Q: What does rev-vdW-DF2 give for a neutral Sb vacancy in Sc<sub>4</sub>GaC<sub>2</sub>Sb (P-6m2, no. 187) (32 atoms per supercell, pure elements as reference) (remark: doubtful: it includes the strain energy of another functional's geometry)?
A: The defect formation enthalpy ΔH<sub>f</sub> is 1.57 eV.